DFT results

## gallium nitride, Sn_Ga–H_i pair, in its lowest form at each charge
HSE06 results
remark: the pair may not be bound; not checked against measurements
ε(+2/0) − E_VBM at ΔV/V = -1.5% (hydrostatic): 2.090 eV
ε(+2/0) − E_VBM at ΔV/V = +1.5% (hydrostatic): 2.123 eV
(+2/0) charge transition level above the VBM at -2% biaxial strain in the (001) plane: 1.993 eV
(+2/0) charge transition level above the VBM at +2% biaxial strain in the (001) plane: 2.087 eV
defect level E(+2/0) − E_v in the most stable orientation, uniaxially stressed along [100] to -1% strain: 2.059 eV
defect level E(+2/0) − E_v in the most stable orientation, uniaxially stressed along [100] to +1% strain: 2.100 eV

## the aqueous equilibrium [Ag(C3H2O4)(H2O)]⁻ ⇌ [Ag(C3H2O4)(OH)]²⁻ + H⁺, ligand, in any protonation state: malonate
ωB97M-V/SMD//B3LYP-D4 with 12 explicit outer waters results
remark: this method missed its lab check; the method's mean absolute error on like measurements is 1.6 log units
pK_a at 25 °C: 11.3
ΔG° of reaction at 25 °C: 64.4 kJ mol⁻¹